First-principles data

## InGaZnO4 (amorphous), In atom (bonded to 6 O; 3.98 Å from the defect) at an O vacancy holding two H (charge 0; as two H on metals; the missing O was bonded to 3 In and 1 Zn; nearest metals In at 2.1 Å, In at 2.3 Å, Zn at 2.3 Å, In at 2.4 Å and Zn at 2.9 Å)
LAK on r2SCAN geometries results
remark: such values missed their lab check, which had only other elements; a learned potential made the glass; includes a lasting rearrangement of the glass
¹¹⁵In quadrupole coupling C_Q (eQV_zz/h): -117 MHz